Simulation summary

Calculations on an In–Cl defect pair (In_Zn–Cl_Se) in zinc-blende ZnSe (F-43m) (in its lowest form at each charge) with DFT-HSE06 (remark: the pair may not be bound; not checked against measurements) yield a charge-state +2 relaxation volume, Fermi level pinned to the valence band edge of 23.3 Å3, a relaxation volume (charge state +2, electron reservoir at the CBM) of 46.4 Å3, a dE_f/dε_∥ ((001) biaxial strain, tension positive, charge state +2, EF = E_VBM) of -77 meV/%, a strain derivative of the defect formation energy for uniaxial stress along [110] (tensile strain positive), charge state +2, EF at the VBM, minimum over defect orientations of -41 meV/% and a formation energy change per unit tensile strain under [110] uniaxial stress, highest value over orientations, q = +2, EF at the valence band maximum of -36 meV/%.
With DD-RSH-CAM, we obtain for Re on Zr's site in monoclinic ZrO2 (P21/c) a lowest stable defect charge state of -3 e.
With a mean-field microkinetic model on RPBE//rev-vdW-DF2 (worse than guessing on published processes), we obtain for Ir thermal ALD on the Ir(100) surface with Ir(acac)3 as the precursor and H₂ as the co-reactant (doses: 10 Pa for 2 s then 100 Pa for 10 s, with 5 s purges, acac: acetylacetonate) (remark: this model missed its lab check; the model has no sink for the precursor's carbon, so any that stays limits growth; saturation is unsure, as dense layers rebuild the surface; no growth of Ir; that may be false, as this functional puts deposition too far uphill) a net Ir atom uptake per ALD cycle at 100 °C of 0.00 atoms/nm², a net Ir atom uptake per ALD cycle at 200 °C of 0.00 atoms/nm², a net Ir atom uptake per ALD cycle at 300 °C of 0.00 atoms/nm² and a net Ir atom uptake per ALD cycle at 400 °C of 0.00 atoms/nm².
Calculations on Cl_ad on free-standing puckered single-layer GeSe with r2SCAN+rVV10 (remark: not checked against measurements) yield a binding energy of the free neutral atom to the sheet (positive if bound) of 2.26 eV.